Calculated properties

Task: estimate the EAM (force field) result for AgAu2 (Immm) (-4.5% biaxial strain in the (001) plane).
Answer: lowest optical phonon at the zone centre (negative if imaginary) 77.41 cm⁻¹

Task: estimate the r²SCAN result for cubic Ag1 Li1 O1 (F-43m).
Answer: lowest optical phonon at the zone centre (negative if imaginary) 101.3 cm⁻¹